LiMgIn3As4 (space group No. 115)
functional: r2SCAN+rVV10
bulk elastic modulus: 57 GPa

ScNbSe2 (space group No. 187)
functional: r2SCAN meta-GGA
bulk elastic modulus: 117 GPa

TiW7C (space group No. 123)
functional: r2SCAN meta-GGA
bulk elastic modulus: 302 GPa

Gd3InO6 (space group No. 148)
functional: r2SCAN meta-GGA
bulk elastic modulus: 147 GPa

Ti2CN (space group No. 141)
functional: r2SCAN meta-GGA
bulk elastic modulus: 281 GPa

MgV2S4 (space group No. 58)
functional: r2SCAN meta-GGA
bulk elastic modulus: 68 GPa

Fe2Cr2As2O9 (space group No. 55)
functional: r2SCAN+U
bulk elastic modulus: 98 GPa

Tl2GaGe3SiBO12 (space group No. 82)
functional: r2SCAN meta-GGA
bulk elastic modulus: 51 GPa

Hf6WO6N6 (space group No. 148)
functional: r2SCAN meta-GGA
bulk elastic modulus: 244 GPa

Cs3RbPb2Si2 (space group I-4c2)
functional: r2SCAN meta-GGA
bulk elastic modulus: 12 GPa

Li2ZrWN4 (space group No. 7)
functional: r2SCAN meta-GGA
bulk elastic modulus: 99 GPa

Ta3Rh3Sb4 (space group I-43d)
functional: r2SCAN meta-GGA
bulk elastic modulus: 165 GPa

Gd3W2P3N12 (space group No. 230)
functional: r2SCAN meta-GGA
bulk elastic modulus: 232 GPa

Tb4MgGa6Al6 (space group No. 229)
functional: r2SCAN meta-GGA
bulk elastic modulus: 78 GPa

HgNbHS2 (space group No. 187)
functional: r2SCAN+rVV10
bulk elastic modulus: 48 GPa

BiPSe3 (space group No. 161)
functional: r2SCAN meta-GGA
bulk elastic modulus: 16 GPa

ScIrSb (space group No. 216)
functional: r2SCAN meta-GGA
bulk elastic modulus: 136 GPa

LuCu (space group Cmcm)
functional: r2SCAN+rVV10
bulk elastic modulus: 83 GPa

SrThV2O6 (space group No. 11)
functional: r2SCAN+U
bulk elastic modulus: 174 GPa

TaW (space group No. 74)
functional: r2SCAN meta-GGA
bulk elastic modulus: 255 GPa

RhIrSe3 (space group No. 148)
functional: r2SCAN+rVV10
bulk elastic modulus: 143 GPa

PbHfSe3 (space group Pnma)
functional: r2SCAN+rVV10
bulk elastic modulus: 34 GPa

ordered BeTe0.8Se0.2 (space group No. 82)
functional: r2SCAN+rVV10
bulk elastic modulus: 64 GPa

InSnGeAs (space group No. 160)
functional: r2SCAN+rVV10
bulk elastic modulus: 58 GPa

Mg4NiGe (space group No. 125)
functional: DFT (PBEsol)
bulk elastic modulus: 59 GPa

Ba4HgSi (space group No. 11)
functional: r2SCAN meta-GGA
bulk elastic modulus: 20 GPa

Sr3W2O7 (space group No. 139)
functional: r2SCAN meta-GGA
bulk elastic modulus: 166 GPa

RbMoSbO6 (space group No. 76)
functional: r2SCAN meta-GGA
bulk elastic modulus: 98 GPa

Sc17CO6N10 (space group No. 12)
functional: r2SCAN meta-GGA
bulk elastic modulus: 202 GPa

Ga4Ge3SiO8N4 (space group P2)
functional: r2SCAN meta-GGA
bulk elastic modulus: 206 GPa

NiPdO2 (space group No. 166)
functional: r2SCAN meta-GGA
bulk elastic modulus: 198 GPa

La2CrO6 (space group C2/c)
functional: r2SCAN+U
bulk elastic modulus: 109 GPa